Simulation summary

Formula  Case  Theory  Remark  Mean phonon-defect scattering rate from the force-constant change alone (0.5 THz) [ns⁻¹]  Mean phonon-defect scattering rate from the force-constant change alone (1 THz) [ns⁻¹]  Mean phonon-defect scattering rate from the force-constant change alone (1.5 THz) [ns⁻¹]  Mean phonon-defect scattering rate from the force-constant change alone (2 THz) [ns⁻¹]  Mean phonon-defect scattering rate from the force-constant change alone (3 THz) [ns⁻¹]  Mean phonon-defect scattering rate from the force-constant change alone (4 THz) [ns⁻¹]
GaAs  Zr atom occupying a Ga lattice site (Zr_Ga), uncharged, spin moment 1 μB per defect, 1e20 defects per cm³  HSE06 (partly with r2SCAN force constants) + T-matrix and Boltzmann transport  the same calculation in r2SCAN missed its lab check; leaves out scattering by the defect's spin or reorientation; from a small supercell, whose images affect the defect strongly  0.59  26  110  120  42  3.9